formula & system & functional & remark & result \\
\hline
single W adatom on W(110) with a 3:1 W:Pt mixed surface layer & - & r2SCAN+rVV10 & the added element's arrangement is assumed & distance to the nearest W atom (at its lowest site) 2.45 Å; height above the clean surface's outermost atom (at its lowest site) 1.66 Å; Bader charge (at its lowest site) 0.06 e; magnitude of its Hirshfeld spin moment (at its lowest site) 0.00 μB \\
antipolar orthorhombic (Pbca) HfO2 with Y on 6.25% of the cation sites, Ce on 3.12% of the cation sites and compensating vacancies on 1.56% of the O sites & stress-free, one quasi-random Hf29Y2CeO63 cell & DFT (LDA) & - & shortest edge of the pseudocubic cell 4.982 Å; middle edge of the pseudocubic cell 5.041 Å; longest edge of the pseudocubic cell 5.192 Å \\
silanol-terminated SiO2(101) in the α-cristobalite structure, α_OH = 4.9 OH/nm² (single silanols only) & reaction O-Sn(NMe2)3* → O-Sn(NMe2)(NMeCH2)* + HNMe2 (hydrogen transfer between ligands; following O-H* + Sn(NMe2)4 → O-Sn(NMe2)3* + HNMe2; the grafted Sn is bonded to one O of the surface), surface supercell of 1.63 nm² & ωB97M-V//r2SCAN+rVV10 & not checked against measurements; a lower path may exist; other bonds change too & reverse barrier (from the adsorbed products) 2.40 eV \\
zinc-blende Ge0.5Si0.5 & Cr_Ge, ordered host lattice, charge-neutral defect with 2 unpaired electron spins, N_defect = 1 x 10^20 cm^-3 & PBEsol (partly with r2SCAN force constants) + T-matrix and Boltzmann transport & the same calculation in r2SCAN missed its lab check; leaves out scattering by the defect's spin or reorientation; from a small supercell, whose images affect the defect strongly; the real, disordered material conducts heat much less well & mean phonon-defect scattering rate (0.5 THz) 0.047 ns⁻¹; mean phonon-defect scattering rate (1 THz) 0.83 ns⁻¹; mean phonon-defect scattering rate (1.5 THz) 5.4 ns⁻¹; mean phonon-defect scattering rate (2 THz) 35 ns⁻¹; mean phonon-defect scattering rate (3 THz) 71 ns⁻¹; mean phonon-defect scattering rate (4 THz) 61 ns⁻¹ \\